The (110) surface of Mg3Au4Zn (P4/mmm) (11.5 Å film) was studied in HSE06 hybrid DFT (remark: doubtful), where its density of states within about 0.2 eV of the Fermi energy equals 0.312 states/eV per atom.
A neutral Sc vacancy in ScCoZn (P31m) (27-atom cell) was studied in HSE06 hybrid DFT, where its density of states within about 0.4 eV of the Fermi energy equals 0.402 states/eV per atom, its spin polarization near the Fermi level equals -0.17 %, its M_tot per cell equals 11.31 Bohr magnetons and its maximum site-projected spin moment equals 1.992 Bohr magnetons.